r²SCAN+rVV10 predicts that a nanosheet of Pb₂Bi₂S₅ (two layers, parallel, S over a deeper S) has an a-axis length of 4.088 Å, a mean nearest-neighbour distance of 2.851 Å, a thickness t measured between outermost atomic centres of 29.77 Å and a center-to-center interlayer distance of 16.24 Å.